Compound; Symmetry; Case; Theory; Remark; Result
pristine (110) facet of Ta; -; ordered monolayer of the carboxylic acid C13H23F3O2 (R-COOH → RCOO* + ½ H2, R = 12,12,12-trifluorododecyl), 3.26 molecules per nm², 1 per cell; BEEF-vdW on rev-vdW-DF2 geometries; "this kind of calculation missed its lab check; such changes were mostly too negative; a carboxylate has bent over, and binds through its carbon too"; work function shift relative to the uncoated surface -0.58 eV
SrTiO3 glass; -; reaction Ti-O + H2 → Ti-H + H-O of one molecule with one Ti-O bond, at one 1.99 Å bond picked as typical, with the attacked Ti bonded to 5 O, and the leaving O to 2 Ti and 2 Sr at angles of 86°, 97° and 101° to the bond; r2SCAN+rVV10; "not checked against measurements; a learned potential made the glass; the search is unsure in glasses with a metal"; energy of the unreacted molecule adjacent to the bond vs. the isolated molecule and guest-free glass 0.51 eV
amorphous In-Ga-Zn oxide (In:Ga:Zn = 5:1:3); -; "Ga atom (bonded to 4 O; to 5 O without the defect; 3.18 Å from the defect) at interstitial H (charge -1; as a hydroxyl; nearest metals Zn at 2.4 Å, Zn at 2.5 Å, In at 2.7 Å, In at 3.0 Å and Zn at 3.1 Å)"; HSE06 on r2SCAN geometries; "such values missed their lab check; a learned potential made the glass; it may ionize in a larger cell; metals trap two of the electrons, and in HSE06 such forms are almost never as stable as charge +1; the sign means little, as η is near 1"; ⁷¹Ga quadrupolar coupling constant C_Q -12.2 MHz
gas-phase reaction SiHF2CH3 + HF → SiHF3 + CH4; -; -; transition-state theory with Eckart tunneling on r2SCAN-D4//ωB97X-D3(BJ); the same calculation in ωB97M-V missed its lab check on rates; "log10 k at 100 °C (high-pressure limit, k in cm³ molecule⁻¹ s⁻¹) -29.2; log10 k at 200 °C (high-pressure limit, k in cm³ molecule⁻¹ s⁻¹) -25.9; log10 k at 300 °C (high-pressure limit, k in cm³ molecule⁻¹ s⁻¹) -23.7; log10 k at 400 °C (high-pressure limit, k in cm³ molecule⁻¹ s⁻¹) -22.1"
H-passivated Ge(100)-(2×1), each dimer atom bonded to one H; -; reaction Ge-H* + Ti(NMe2)4 → Ge-NMe2* + TiH(NMe2)3 (ligand's swap with surface hydrogen), 1.28 nm² cell; rev-vdW-DF2//r2SCAN+rVV10; not checked against measurements; "E_ads before reaction (negative = bound) -0.58 eV; reaction energy from separated reactants to separated products 0.84 eV; reaction energy from separated reactants to adsorbed products, before desorption 0.26 eV; product desorption energy 0.58 eV"
CH3NH(ads) → CH2NH(ads) + H(ads) on tetragonal MoSi2(110) (Mo/Si termination); -; -; RPBE//rev-vdW-DF2; not checked against measurements; ΔE of reaction with adsorbates at infinite separation 0.27 eV
monoclinic HfO2; P21/c, No. 14; Y_{Hf}–F_{i} center, charge -2, atom: O with 2 Hf at 2.00 to 2.08 Å, 1 Y at 2.25 Å, 1 F at 2.32 Å and 1 O at 2.42 Å, 2.2 Å from the defect; r2SCAN ΔSCF; such values missed their lab check; "O 1s core-level shift relative to the same site in the perfect crystal -1.10 eV; ΔEB(O 1s) relative to the perfect-crystal O site average -1.35 eV; initial-state O 1s binding-energy shift with respect to the corresponding site in the pristine crystal -1.09 eV; ΔEB(O 1s) due to final-state effects (vs. the same site in the pristine host) -0.01 eV"
GaN; P63mc; recoiling N atom, wurtzite structure, bonded to 4 Ga, 192-atom cell at 0 K, kicked along [-1 0.57 0.43 0.55], 33° from pointing at a bonded neighbour, on a line that passes 1.1 Å from the Ga atom 1.6 Å ahead, one trajectory after a recoil of 17.2 eV; HSE06 on r2SCAN geometries; not checked against measurements; highest potential energy of any trajectory frame, referenced to the ideal crystal 13.99 eV
Cl diffusion along the coincidence interface of Mo(110) with Ru(0001); -; matched at 15:16 surface cells, rotated by 24.7°, Ru strained by 3% and 0.9%; r²SCAN; "this method missed its lab check; an idealized interface"; "Q along [-111] (formation + migration) 2.95 eV; Q along [1-12] (formation + migration) 2.95 eV; activation energy difference relative to bulk diffusion, along the easiest direction -0.12 eV; Qgb − Qv + E_seg (minimum over directions, E_seg < 0 for segregation) -1.50 eV"
clean β-Si3N4(0001) surface; -; "etch step *Si + *NH2 + HBr(g) → *Si-Br + NH3(g) (HBr turning NH2 into NH3; once the site has reacted with 2 HBr), 1.50 nm² cell"; r2SCAN+rVV10; "not checked against measurements; a higher saddle may lie on the way; a ligand bridges two atoms, which the equation doesn't show; includes a rearrangement after desorption; the surface is metastable, as it has a lower form"; max(E_later − E_earlier) over all pairs of states on the reaction pathway, desorption included 2.08 eV
ZrN; Fm-3m; free-standing 1.07 nm diameter [110] nanowire, 24 atoms per repeat, as Zr12N12, in a competing nonmagnetic state; PBEsol on rescaled r2SCAN geometries; "not checked against measurements; another spin state competes"; ballistic Landauer conductance normalised to wire cross-sectional area (axial current, 300 K) 0.599 ×10¹⁵ S/m²
amorphous In-Ga oxide (In:Ga = 1:2); -; "O atom (bonded to 2 In and 1 Ga; 3.20 Å from the defect) at interstitial H (charge +1; as a hydroxyl; nearest metals Ga at 2.5 Å, In at 2.9 Å, In at 2.9 Å, Ga at 3.0 Å and Ga at 3.2 Å)"; r²SCAN; "such values missed their lab check; a learned potential made the glass; the structure isn't a minimum in HSE06"; "¹⁷O quadrupolar coupling constant C_Q 5.70 MHz; quadrupolar asymmetry 0.07"
amorphous 1:1:2 indium-gallium-zinc oxide; -; "O atom (bonded to 1 In and 2 Zn; 3.54 Å from the defect) at interstitial H (charge -1; as a hydroxyl; nearest metals Ga at 2.3 Å, Zn at 2.5 Å, Ga at 2.5 Å, Ga at 2.8 Å and Zn at 3.0 Å)"; r²SCAN; "such values missed their lab check; a learned potential made the glass; metals trap two of the electrons, and in HSE06 such forms are almost never as stable as charge +1; includes a lasting rearrangement of the glass"; "¹⁷O quadrupolar coupling constant C_Q 4.14 MHz; quadrupolar asymmetry 0.69"
amorphous SiO_x (x = 1.75) in a supercell of composition Si40O70; -; one triplet O2 molecule, at one cell's bottleneck, in a ring of 8 Si and 8 O atoms, centred 2.3 Å from the nearest atom of the undisturbed glass, closest contact O to O 2.65 Å; rev-vdW-DF2 on r2SCAN+rVV10 geometries; "not checked against measurements; the glass is a bond-switching model; the search can miss sites where the gas takes an electron or reacts"; "activation energy for permeation, from the gas phase to the top of the easiest path through the glass 0.23 eV; activation energy for diffusion, from the most stable site to the top of the easiest path through the glass 0.50 eV"
hexagonal BN; -; C_{B}–Mg_{B} center, at the measured lattice, charge -1, spin 1/2, about C1 symmetry, nucleus: B with 3 N at 1.40 to 1.49 Å, 2.46 Å from the atom with the most spin; DD-PBE0 on HSE06 geometries; this charge is never the stable one; "isotropic component of the boron-11 hyperfine interaction 8.14 MHz; b(¹¹B) (A∥ = a + 2b) 7.63 MHz; ¹¹B quadrupolar coupling constant CQ 2.95 MHz; spin density integrated over the atom's Voronoi cell 0.114 electrons"
substitutional Y on the Ti site in amorphous Ru50Ti50; -; mean over sites; RPBE on r2SCAN geometries; "not checked against measurements; a learned potential made the glass; only 1 site gave a value"; site-substitution energy against elemental bulk Y and Ti 1.46 eV